Simulation summary

| compound | symmetry | case | method | result |
|---|---|---|---|---|
| La2WN4 | No. 70 | (001) surface plane, film thickness 9.8 Å | HSE06 | calculated smallest direct gap 2.201 eV |
| ScAgSe2 | P212121 | (001) surface, 13.1 Å film | HSE06 | ionization energy 6.38 eV |
| CuAl7 | No. 225 | neutral copper antisite on the aluminum site (next to 10 Al and 2 Cu), Al-rich limit, 64-atom supercell | r2SCAN | defect formation energy 0.04 eV |
| Rb2NiS2 | Immm | (010) surface, 10.7 Å film | LDA | work function 3.52 eV |
| Ca2IrRh3 | No. 166 | platinum dopant on an iridium site, 1 out of 4 | r2SCAN | density of states within about 0.4 eV of the Fermi level 0.938 states/eV per atom |
| K2PdS2 | - | thin film exposing the (100) face, thickness of about 9 Å, with substitution of the outermost K by Na | PBEsol | work function 3.43 eV |
| Ga6PAs5 | No. 5 | (100) surface plane, film thickness 11.9 Å | LDA | ionization energy 5.00 eV |
| Y4CuSn8 | No. 25 | lanthanum dopant on an yttrium site (site 2 of 4), 1 out of 8 | PBEsol | density of states within about 0.4 eV of the Fermi level 0.379 states/eV per atom |
| ordered ZnGe0.5Si0.5N2 | No. 6 | neutral nitrogen antisite on the zinc site (4-fold site), 32-atom supercell | r2SCAN | net spin moment of the cell 1 μB; largest spin moment on one atom 0.414 μB |
| Ca2CoWO6 | No. 225 | - | r2SCAN | density 5.887 g/cm³; mean distance to the nearest neighbour 2.087 Å; lattice constant a 7.790 Å; mean distance from Ca to its 12 nearest neighbours 2.754 Å |
| Co3Pt | No. 139 | (100) surface plane, film thickness 5.4 Å | PBEsol | mean distance to the nearest neighbour 2.496 Å; distance between the film's outermost nuclei 3.600 Å; shortest distance between two atoms 2.427 Å |
| Be3HgTe2S2 | No. 35 | - | r2SCAN | energy of formation -0.53 eV/atom |